DFT results

| Crystal | Symmetry | Case | Functional | Remark | Result |
|---|---|---|---|---|---|
| polar orthorhombic (Pca21) ZrO2 with Ce on 6.25% of the cation sites, with the dopants filling adjacent cation planes in turn, normal to the polar phase's b axis | - | stress-free, Zr30Ce2O64 cell | DFT-LDA | - | a-axis lattice parameter 5.230 angstrom; cell parameter b 5.043 angstrom; cell length c 5.057 angstrom |
| cleavage of the RhO–O bond in gas-phase RhO2 | - | - | CCSD(T)//ωB97X-D3(BJ) | not checked against measurements; some of this molecule's thresholds have a large triples correction | bond dissociation energy D_0 4.69 eV |
| cubic W | Im-3m | exchange of a solute Ir atom with a neighboring W vacancy, 2.74 Å jump with fractional vector 0.5, 0.5, 0.5 | RPBE + a wind-force scattering model | the same calculation in r2SCAN missed its lab check; its sign is often wrong in transition metals | K (= Z*_w·ρ, j ∥ jump direction, negative along the electron flow) -416 μΩ-cm |
| NHNH adsorbed on Mo(110) | - | - | r2SCAN+rVV10//rev-vdW-DF2 | the same calculation in rev-vdW-DF2 missed its lab check on binding energies | adsorption Gibbs free energy ΔG_ads(T, p) at T = 200 °C and p = 10 Pa, harmonic approximation -2.69 eV; adsorption Gibbs free energy ΔG_ads(T, p) at T = 300 °C and p = 10 Pa, harmonic approximation -2.43 eV; adsorption Gibbs free energy ΔG_ads(T, p) at T = 400 °C and p = 10 Pa, harmonic approximation -2.17 eV |
| cubic SiC | F-43m | Frank partial bounding an extrinsic stacking fault, Burgers vector 1/3⟨111⟩, line along ⟨110⟩, fault plane (111), lowest core structure found, dipole array with cores 15 Å apart | r2SCAN meta-GGA | not checked against measurements; the cell has little or no gap, so it may not be converged | shortest Si–C bond in the Si dislocation core 1.80 angstrom; max. Si-C bond length, Si core 2.12 angstrom; minimum Si-Si bond length at the Si core 2.19 angstrom; longest Si–Si bond length in the Si dislocation core 2.36 angstrom |
| the gas-phase reaction SeH(NiPr2) → SeH(NHiPr) + propene | - | - | transition-state theory on r2SCAN-D4//PBE0-D3(BJ) | not checked against measurements | log10(k∞/s⁻¹) at 200 °C -12.4; log10(k∞/s⁻¹) at 300 °C -7.9; log10(k∞/s⁻¹) at 400 °C -4.6 |
| a-InGaZnO4 | - | In atom (neighbours O at 2.10, 2.12, 2.16, 2.19, 2.22 and 2.39 Å; nearest metal In at 3.21 Å), defect-free, quenched sample 2 | r2SCAN ΔSCF | not checked against measurements; a learned potential made the glass | In 3d BE shift vs. mean In BE of the defect-free film -0.11 eV |
| bixbyite In2O3 | Ia-3 | Mg on In's site, charge 0, spin 1/2, on the In site with 6 O at a mean 2.19 Å, about C2 symmetry, nucleus: In with 6 O at 2.12 to 2.24 Å, 4.99 Å from the atom with the most spin, mean of 2 alike | HSE06 hybrid DFT | a lower, rearranged state exists | ¹¹⁵In nuclear quadrupole coupling constant -125 MHz; η 0.60; net spin within the atom's Voronoi cell 0.000 electrons |
| GaN | P63mc | Na on Ga's site at the threading mixed (a+c) dislocation, Burgers vector 1/3⟨11-23⟩, line along [0001], glide plane (1-100), lowest core structure found, one defect per 10.4 Å of line | HSE06 on r2SCAN geometries | the same calculation in r2SCAN missed its lab check in Si; may not be converged with the cell's size | binding energy to the dislocation (positive = attractive) for a mid-gap Fermi level, charge state 0 at the core and -2 in the bulk 3.14 eV; defect–dislocation binding energy for q = +1, positive for attraction 5.18 eV; defect–dislocation binding energy for q = 0, positive for attraction 4.31 eV; defect–dislocation binding energy for q = -1, positive for attraction 3.36 eV; defect–dislocation binding energy for q = -2, positive for attraction 2.49 eV |
| amorphous indium tin oxide (In:Sn = 9:1 in atomic ratio) with interstitial hydrogen | - | charge +1, as a hydroxyl whose O is bonded to In at 2.24 Å, In at 2.25 Å, In at 2.51 Å, with the next O 1.93 Å from H | r2SCAN meta-GGA | a learned potential made the glass; this method's wavenumbers just missed their lab check | harmonic wavenumber of the O–H stretching mode 3379 cm-1; d(O–H) 0.984 angstrom; Bader atomic charge of H 0.60 e |
| amorphous WO3 with 4.1 OH per nm² (a model of tungsten's native oxide) versus amorphous SiO2 with 4.1 OH per nm² | - | initial uptake of tricarbonyl(trimethylenemethane)ruthenium after the inhibitor (dimethylamino)trimethylsilane (100 Pa; a layer with a one-molecule gap in each cell wherever it stays), precursor at 10 Pa | transition-state theory on r2SCAN+rVV10 (no better than guessing on published processes) | this method missed its lab check on sticking probabilities; first steps on ideal surfaces, not a film's selectivity; one patch of a glass that a learned potential made; the reference surface relaxed to a lower form; the slab has a lower form; this approach missed its lab check on selectivity; uptake on SiO2 is rough; uptake on oxidised W is rough | base-10 logarithm of the oxidized-W-to-SiO2 uptake rate ratio at 150 °C 1.6 |
| free-standing (100) slab of antipolar orthorhombic (Pbca) ZrO2 with 6 cation layers | - | indexed on a 10.1 × 5.3 × 5.1 Å cell, 1×2 cell, bare | HSE06 on r2SCAN+rVV10 geometries | not checked against measurements | E_surf (mean of both faces) 1.75 J m⁻²; excess energy over the monoclinic bulk crystal (space group P21/c) 542.5 meV per cation; energy of the uncleaved crystal above the bulk monoclinic phase (space group P21/c) 55.1 meV per cation; magnitude of the vacuum-level step across the film 0.00 eV |